First-principles data

According to DFT (r2SCAN), Mo substitutional for Al at the θ-CuAl2 (211) twin boundary (solute on the roomiest Al site, 0.74 nm² of boundary per solute atom) (remark: not checked against measurements) has a solute segregation energy, referenced to a substitutional site in bulk CuAl2 (negative values favour segregation) of -0.16 eV. According to DFT (r2SCAN), substitutional Mn at an Al site of the coincidence interface joining Al-terminated θ-phase CuAl2(001) to Ta-terminated WC-structured TaN(0001) (substitutional at the Al site under greatest compression, 1.08 nm² per solute, 3:15 supercell matching, rotation 15°, in-plane strain in TaN of 0.1% and -3.7%) (remark: not checked against measurements; an idealized interface, with no sites tried inside the TaN) has a solute segregation energy, referenced to a substitutional site in bulk CuAl2 (negative values favour segregation) of -0.25 eV.